Calculated properties

process CH<sub>3</sub>Br(g) + e⁻ → CH<sub>2</sub>Br(g) + H⁺(g) + 2e⁻ / B2GP-PLYP-D3(BJ)//ωB97X-D3(BJ) (remark: this method's mean absolute error is over its lab check's limit) / thermochemical threshold energy at 0 K 17.76 eV
gas-phase dissociative ionization e⁻ + SiMe2(vinyl) → SiMe(vinyl)⁺ + CH3 + 2 e⁻ / ωB97M-V//ωB97X-D3(BJ) (remark: not checked against measurements) / thermochemical threshold energy at 0 K 10.24 eV
gas-phase ion-pair formation e⁻ + AlBr3(PMe3) → AlBr2(PMe3)⁺ + Br⁻ + e⁻ / r²SCAN-D4//ωB97X-D3(BJ) (remark: not checked against measurements) / thermochemical threshold energy at 0 K 6.84 eV
gas-phase ion-pair formation e⁻ + Sn(iPr) → Sn⁻ + iPr⁺ + e⁻ / r²SCAN-D4//ωB97X-D3(BJ) (remark: not checked against measurements) / thermochemical threshold energy at 0 K 7.74 eV
CH<sub>2</sub>BrCH<sub>2</sub>⁺ (rearranged) + H + 2e⁻ channel in the electron ionization of gas-phase C<sub>2</sub>H<sub>5</sub>Br, parent molecule: bromoethane / CCSD(T)//ωB97X-D3(BJ) / thermochemical threshold energy at 0 K 11.84 eV
gas-phase dissociative electron attachment e⁻ + SiCpF2 → SiCpF + F⁻ / CCSD(T)//ωB97X-D3(BJ) (remark: not checked against measurements) / thermochemical threshold energy at 0 K 1.04 eV
gas-phase dissociative electron attachment e⁻ + CoCp(CO)2 → Co(CO)2 + Cp⁻ / ωB97M-V//ωB97X-D3(BJ) (remark: not checked against measurements; unsure, as CCSD(T) disagrees) / thermochemical threshold energy at 0 K 1.55 eV
the gas-phase dissociative electron attachment e⁻ + CHF2CF2CH2F → CHF2CF2 + CH2F⁻, parent molecule: 1,1,2,2,3-pentafluoropropane / CCSD(T)//ωB97X-D3(BJ) (remark: not checked against measurements) / thermochemical threshold energy at 0 K 3.89 eV
reaction NCO(g) + e⁻ → CO⁺(g) + N(g) + 2e⁻, parent molecule: the neutral radical of the isocyanato ligand / CCSD(T)//ωB97X-D3(BJ) (remark: not checked against measurements) / thermochemical threshold energy at 0 K 16.24 eV
electron-induced heterolysis GeH(NH<sub>2</sub>)<sub>3</sub> → GeH(NH<sub>2</sub>)<sub>2</sub>⁺ + NH<sub>2</sub>⁻ in the gas phase / ωB97M-V//ωB97X-D3(BJ) (remark: not checked against measurements) / thermochemical threshold energy at 0 K 9.27 eV
dissociative electron attachment to gas-phase Ge(OH)<sub>3</sub> producing Ge(OH)<sub>2</sub>⁻ and OH / PBE0-D3(BJ)//ωB97X-D3(BJ) (remark: not checked against measurements) / thermochemical threshold energy at 0 K 1.94 eV
dissociative electron capture by gaseous PbH<sub>3</sub> to give PbH<sub>2</sub>⁻ and atomic hydrogen / B2GP-PLYP-D3(BJ)//ωB97X-D3(BJ) (remark: not checked against measurements) / thermochemical threshold energy at 0 K 0.23 eV
gas-phase ion-pair formation e⁻ + ZnH(NMe2) → Zn(NMe2)⁺ + H⁻ + e⁻ / PBE0-D3(BJ)//ωB97X-D3(BJ) (remark: not checked against measurements) / thermochemical threshold energy at 0 K 9.90 eV
gas-phase dissociative electron attachment e⁻ + Ni(CO)2(NCMe) → Ni(CO)2⁻ + MeCN, NCMe: acetonitrile / PBE0-D3(BJ)//ωB97X-D3(BJ) (remark: not checked against measurements; the double hybrid and the other functionals disagree) / thermochemical threshold energy at 0 K 0.34 eV
gas-phase dissociative ionization e⁻ + SiF(OMe)3 → SiF(OMe)2⁺ + OCH3 + 2 e⁻ / PBE0-D3(BJ)//ωB97X-D3(BJ) (remark: not checked against measurements) / thermochemical threshold energy at 0 K 12.01 eV
the gas-phase ion-pair formation e⁻ + WO2(NMe2) → WO2⁻ + NMe2⁺ + e⁻ / CCSD(T)//ωB97X-D3(BJ) (remark: not checked against measurements; spin-contaminated; a ground state's spin is unsure; the ion is taken intact, though it has a lower isomer) / thermochemical threshold energy at 0 K 11.17 eV